DFT results

triclinic Mn<sub>2</sub>Ni<sub>4</sub>Zr<sub>3</sub> [P-1]; r2SCAN meta-GGA; volume 14.7 A^3/atom
trigonal Hf<sub>6</sub>N<sub>2</sub>O (0001) [P-31m]; r2SCAN meta-GGA; E<sub>surf</sub> 2.08 J m⁻²